DFT results

| Compound | System | Theory | Remark | Length of its O-Si bond to the surface (before the kick) [Å] | O-H bond length within the group (before the kick) [Å] | Total Bader charge of the group (before the kick) [e] | Bader charge of the kicked O (before the kick) [e] | Mean Bader charge of the Si bonded to it (before the kick) [e] |
|---|---|---|---|---|---|---|---|---|
| trimethylsilylated amorphous SiO2 (2.1 OSiMe3 and 2.1 OH per nm²) | recoil ejection of OH from the surface, COM kick to OH along the outward normal, 1 O-Si bond to slab, group's O at depth 4.09 Å from topmost atom, A_cell = 1.45 nm², T = 0 K | DFT-r2SCAN | a learned potential made the glass | 1.62 | 0.97 | -0.80 | -1.49 | 3.22 |